Computed values

Within r2SCAN (VASP, relaxed), the Si₀.₅Ge₀.₅/amorphous Ti₀.₅₀(Si,Ge)0.50 interface (sample 13) with B in place of Si at site 1 of layer 1 (neighboring atoms: 2 Ge and 2 Si) is found to have a segregation energy with respect to a bulk site of -0.43 eV, a ΦBn shift of 0.05 eV and a dopant-induced volume change of -11.2 Å^3.

Within HSE06+SOC, the Sb-doped a-Ni₀.₅₀Si₀.₅₀/Si contact (sample 4, dopant on Si site 3 in plane 4, with 4 Si neighbors) is found to have a segregation energy with respect to a bulk site of -0.71 eV and a ΦBn shift of -1.145 eV.

Ga for Si in plane 2 (site 2, with 1 Ti, 2 Ge and 2 Si as neighbours) at a contact of amorphous Ti0.50(Si,Ge)0.50 on Si0.5Ge0.5, sample 2 was studied in HSE06+SOC, where its segregation energy with respect to a bulk site equals -1.10 eV and its ΦBn shift equals 0.132 eV.

sample 14 of silicon contacted by amorphous Ti₀.₅₀Si₀.₅₀ with the Si atom at site 3 of plane 2 (adjacent to 2 Ti and 4 Si) replaced by Ga was studied in r2SCAN (VASP, unrelaxed, k points: 2), where its segregation energy with respect to a bulk site equals -1.30 eV and its ΦBn shift equals 0.130 eV.

Within HSE06 (VASP, unrelaxed), As for Si in plane 2 (site 3, with 1 Ti, 3 Ge and 1 Si as neighbours) at a contact of amorphous Ti0.33(Si,Ge)0.67 on Si0.5Ge0.5, sample 4 is found to have a segregation energy with respect to a bulk site of -0.33 eV and a ΦBn shift of -0.338 eV.

Within r2SCAN (our DFT code, unrelaxed), Al substituting for Si in plane 4 (site 3, 4 Si neighbors) at the a-Ti₀.₅₀Si₀.₅₀/Si interface, wide sample 3 is found to have a segregation energy with respect to a bulk site of -0.82 eV and a ΦBn shift of 0.276 eV.

Within r2SCAN (our DFT code, on VASP's structure), Al substituting for Si in the film (site 1, 2 Ge and 2 Si neighbors) of the amorphous Ti₀.₅₀(Si,Ge)0.50/Si₀.₅Ge₀.₅ contact (sample 11) is found to have a segregation energy with respect to a bulk site of -0.68 eV and a ΦBn shift of 0.146 eV.

P for Si in plane 1 (site 1, with 3 Ge and 1 Si as neighbours) at a contact of amorphous Ti0.50(Si,Ge)0.50 on Si0.5Ge0.5, sample 15 was studied in HSE06 (VASP, unrelaxed), where its segregation energy with respect to a bulk site equals -0.75 eV and its ΦBn shift equals -0.660 eV.

the In-doped a-Ti₀.₃₃Si₀.₆₇/Si contact (sample 4, dopant on Si site 2 in plane 3, with 4 Si neighbors) was studied in HSE06+SOC, where its segregation energy with respect to a bulk site equals -0.35 eV and its ΦBn shift equals 0.463 eV.

P_Si in the film at the a-Ti₀.₅₀Si₀.₅₀/Si interface (sample 1, site 1, neighbors: 4 Ti, 1 Si) was studied in r2SCAN (our DFT code, on VASP's structure), where its segregation energy with respect to a bulk site equals -1.17 eV and its ΦBn shift equals 0.065 eV.

Within HSE06+SOC, Sb for Si in plane 3 (site 4, with 4 Si as neighbours) at a contact of amorphous Ti0.50Si0.50 on Si, sample 14 is found to have a segregation energy with respect to a bulk site of -0.75 eV and a ΦBn shift of -0.114 eV.

S substituting for Si in the film (site 8, 5 Ti and 4 Si neighbors) of the amorphous Ti₀.₅₀Si₀.₅₀/Si contact (wide sample 10) was studied in r2SCAN (VASP, relaxed, k points: 3), where its segregation energy with respect to a bulk site equals -1.64 eV, its ΦBn shift equals 0.007 eV and its dopant-induced volume change equals 1.45 Å^3.